SrSnN2 in P4/nmm / PBE / volume: 17.2 Å³ per atom
rhombohedral Rh<sub>3</sub>Se<sub>8</sub> in No. 148 / revPBE / calculated band gap: 0.00 eV
RuGeO4 in Cmmm, (010) surface, 6.3 Å film / PBE (remark: doubtful: it includes the strain energy of another functional's geometry) / surface energy: 1.00 J/m²
Si(110) slab, hydrogen-terminated film, 11.6 Å thick / PBE / distance between the film's outermost nuclei other than H: 9.631 Å / shortest distance between two atoms other than H: 2.356 Å